Simulation summary

crystal & symmetry & case & theory & result \\
\hline
ordered In$_{0.5}$Al$_{0.5}$P & Pmc2$_1$ & - & r2SCAN & net spin moment 0.00 μ_B/atom \\
BaLaScOsSiO$_3$ & P4/nmm & - & r2SCAN & calculated density 7.30 g/cm3; E$_{compound}$ − E$_{competing}$ phases -2 meV atom⁻¹; cohesion energy 6.51 eV/atom; density of states at the Fermi energy 0.13 per eV per atom \\
trigonal CsTa(PO4)2 & #147 & - & HSE06 & calculated smallest direct gap 5.44 eV \\
Ta$_2$Ir$_2$AlSb & I$\bar{4}$2d & - & PBEsol & calculated energy band gap 0.54 eV \\
La2GeS & R-3m & no spin & r²SCAN+rVV10 & mean atomic volume 27.9 Å3/atom \\
BaCu$_2$TeSe & Pnma & - & HSE06+D3 & formation enthalpy -1.06 eV/atom \\
Ga$_3$O$_4$F & C2/m & - & G0W0@r²SCAN & quasi-particle gap from single-shot GW 4.82 eV \\
MgAuScO$_3$ & R3m & - & HSEsol & net spin moment 0.00 μ_B/atom \\
W4SiB4 & Immm & interstitial H & r2SCAN & change in total magnetization of the cell upon insertion of one H atom 0.00 μ_B \\
ThGeS$_4$(101) surface & I4$_1$/a & - & r²SCAN+rVV10 & surface energy 0.54 J/m² \\
K$_7$Nb$_8$O$_{24}$ & R3m & - & r2SCAN & mean atomic volume 13.2 Å3/atom \\
Sc4Ta3C7 & R-3m & - & PBEsol & net spin moment 0.00 μ_B/atom \\
Ta$_7$C$_6$Bi$_2$ & P$\bar{3}$m1 & - & r2SCAN & calculated energy band gap 0.00 eV \\
KCdZn$_2$(BO$_3$)$_2$F & P$\bar{3}$1c & - & r2SCAN & bulk elastic modulus 90 GPa \\
Y7Cu16TaO32 & P2 & - & r²SCAN+U & formation enthalpy -1.93 eV/atom \\
W$_3$ReC$_4$ & Fmm2 & - & r2SCAN & shear modulus μ 309 GPa; Young's modulus 743 GPa \\
LiPt5Cu3 & P-31m & - & r2SCAN & calculated density 15.67 g/cm3; E$_{compound}$ − E$_{competing}$ phases 13 meV atom⁻¹; cohesion energy 4.92 eV/atom; density of states at the Fermi energy 0.54 per eV per atom \\
Sc$_5$Ir$_4$Ga(010) surface & Cmmm & - & r2SCAN & surface energy 1.76 J/m² \\
Sc$_2$Hf$_2$CN$_3$ & R$\bar{3}$m & - & r2SCAN & mean atomic volume 11.8 Å3/atom \\
Pd4Sb & C2/m & - & r2SCAN & calculated density 11.30 g/cm3; cohesion energy 4.11 eV/atom; density of states at the Fermi energy 0.376 per eV per atom \\
ordered Hf$_{0.5}$Ti$_{0.5}$Ir & P4/mmm & - & r2SCAN & bulk elastic modulus 231 GPa \\
roquesite (CuInS$_2$) & - & H interstitial & the study of a defect (r²SCAN, against HSE06's band edges) & defect formation energy at mid-gap under the most favorable growth conditions 1.44 eV \\
Ti$_7$B$_4$O$_3$ & Immm & - & r2SCAN & net spin moment 0.00 μ_B/atom \\
Hg$_4$Hf$_5$N$_4$ & P$\bar{6}$m2 & - & r2SCAN & mean atomic volume 16.2 Å3/atom \\